Computed values

Q: What does r2SCAN+rVV10 give for Cd₂MnP₂ (C2/m)?
A: The mean atomic volume is 19.8 Å³ per atom.